At the r2SCAN level, Ba4InTaO8 (Cmmm) shows a hole polaron mass of 6.4 m_e. According to r²SCAN+rVV10 and r²SCAN, Ba2TiSe4 (No. 11) has a hole polaron mass of 2.5 m_e. At the r²SCAN+rVV10 and r²SCAN level, ordered CuIn0.5Al0.5Te2 (No. 121) shows a hole polaron mass of 0.50 m_e. According to r2SCAN, chalcopyrite magnesium silicon nitride has a hole polaron mass of 2.9 m_e. At the r²SCAN+rVV10 and r²SCAN level, chalcopyrite CdSiSb2 shows a hole polaron mass of 0.13 m_e. According to r²SCAN+rVV10 and r²SCAN, SiH (No. 164) has a hole polaron mass of 0.52 m_e. At the r2SCAN level, CaGeS2 (No. 26) shows a hole polaron mass of 0.71 m_e. At the r2SCAN level, ordered ZnSe0.8S0.2 (No. 160) shows a hole polaron mass of 0.91 m_e. At the r²SCAN+rVV10 and r²SCAN level, CuAu-ordered CuInTe2 (P-4m2) shows a hole polaron mass of 0.63 m_e. At the r2SCAN level, Cd3O2S (No. 9) shows a hole polaron mass of 1.2 m_e.